Calculated properties

monoclinic Sn5SiP6 (space group Cm, #8) by HSE06 (remark: doubtful: it includes the strain energy of another functional's geometry) → enthalpy of mixing ΔH_mix from the R3m end members SnP and SiP 19.35 meV atom⁻¹
monoclinic SnSi5P6 (space group Cm, #8) by PBEsol (remark: doubtful: it includes the strain energy of another functional's geometry) → enthalpy of mixing ΔH_mix from the R3m end members SnP and SiP 20.69 meV atom⁻¹